Computed values

Task: estimate the PET-MAD, by classical dynamics result for AgScSe<sub>2</sub> (silver scandium selenide) (#160) (element: Ag, temperature: 400, vacancies: 2) (remark: from simulated cells that differ widely).
Answer: log10 of the Ag tracer diffusion coefficient (or its upper bound) at 400 K with 2% Ag vacancies, from MD with a universal interatomic potential -5.90 cm²/s and log₁₀ of the MD-simulated 400 K Ag ionic conductivity σ (Ag vacancy fraction 2%, universal MLIP, may be an upper limit) -0.91 S/cm